Y8Bi3Sb3 [C2]
functional: r2SCAN+rVV10
minimum yttrium–antimony bond distance d$_{min}$: 3.08 Å
minimum yttrium–bismuth bond distance d$_{min}$: 3.12 Å

FrZnBr$_{3}$ [C2/m]
functional: r2SCAN+rVV10
ΔE(VB1–VB2): 0.13 eV